DFT results

Within PBEsol, MgNi2P2 (space group I4/mmm) is found to have a density of states within about 0.2 eV of the Fermi level of 0.413 states/eV per atom, a shear modulus (Hill average) of 44.17 GPa, a Young's modulus (Hill average) of 120.5 GPa, an elastic constant C11 of 226.9 GPa, an elastic constant C12 of 77.77 GPa and an elastic constant C13 of 115.7 GPa. Within WC, trigonal BaCe₂Se₃ (space group P-3m1, #164) is found to have a density of states within about 0.2 eV of the Fermi level of 2.854 states/eV per atom, a spin polarisation near the Fermi level of 74.99 % and a largest spin moment on one atom of 0.839 μB. cubic Cu₂In (space group Fd-3m, #227) was studied in PBEsol+D3, where its density of states within about 0.2 eV of the Fermi level equals 0.237 states/eV per atom. tetragonal TiVSi (space group P4/nmm, #129) (+2% strain along [100], no Poisson relaxation) was studied in WC, where its density of states within about 0.2 eV of the Fermi level equals 0.560 states/eV per atom. Within r2SCAN, tetragonal Ta₃Ti₂ (space group I4/mmm, #139) is found to have a density of states within about 0.2 eV of the Fermi level of 1.864 states/eV per atom, a Drude plasma energy (mean over directions) of 6.093 eV, a Drude plasma energy (in the basal plane) of 6.504 eV, a Drude plasma energy (along c) of 5.172 eV, a resistivity times mean free path, ρλ (mean over directions) of 5.206 10⁻¹⁶ Ω m² and a resistivity times mean free path, ρλ (in the basal plane) of 4.538 10⁻¹⁶ Ω m². Within LDA, orthorhombic Hf₃TaC₄ (space group Cmmm, #65) is found to have a density of states within about 0.2 eV of the Fermi level of 0.195 states/eV per atom. Within BEEF-vdW, tetragonal ZrWCoSi₂ (space group I-4m2, #119) is found to have a density of states within about 0.2 eV of the Fermi level of 0.884 states/eV per atom, a spin polarisation near the Fermi level of -27.46 %, a shear modulus (Hill average) of 55.67 GPa, a Young's modulus (Hill average) of 151.2 GPa, an elastic constant C11 of 213.9 GPa and an elastic constant C12 of 159.3 GPa. monoclinic Cu₂ZnSnSeTe₃ (space group Cm, #8) was studied in PBEsol, where its density of states within about 0.2 eV of the Fermi level equals 0.092 states/eV per atom, its shear modulus (Hill average) equals 22.65 GPa, its Young's modulus (Hill average) equals 59.92 GPa, its Poisson's ratio (Hill average) equals 0.323, its longitudinal speed of sound in a polycrystal equals 3.785 km/s and its transverse speed of sound in a polycrystal equals 1.937 km/s. Within r2SCAN+SOC, tetragonal In₂GaBi₃ (space group I-4m2, #119) is found to have a density of states within about 0.2 eV of the Fermi level of 0.113 states/eV per atom. Within LAK, cubic NiAl₂ (space group Fm-3m, #225) is found to have a density of states within about 0.2 eV of the Fermi level of 0.420 states/eV per atom and a mean Fermi velocity of 9.176 10⁵ m/s. tetragonal ScPd₅P (space group P4/mmm, #123) was studied in r2SCAN+D3(BJ), where its density of states within about 0.2 eV of the Fermi level equals 0.242 states/eV per atom. Ge3STe5 (space group P3m1) was studied in SCAN+rVV10 (remark: doubtful), where its density of states within about 0.2 eV of the Fermi level equals 0.411 states/eV per atom. Within WC, orthorhombic Ca₂P (space group Pnnm, #58) (lattice parameters set to Sr₂P values) is found to have a density of states within about 0.2 eV of the Fermi level of 0.949 states/eV per atom. monoclinic NbW₄Mo (space group C2/m, #12) was studied in LAK, where its density of states within about 0.2 eV of the Fermi level equals 0.344 states/eV per atom. Within LAK, rhombohedral Ti₂SiC (space group R3m, #160) is found to have a density of states within about 0.2 eV of the Fermi level of 0.412 states/eV per atom and a mean Fermi velocity of 4.986 10⁵ m/s. Within HSE06, V3Pd2 (space group I4/mmm) (on the lattice of V3Au2) is found to have a density of states within about 0.2 eV of the Fermi level of 0.582 states/eV per atom.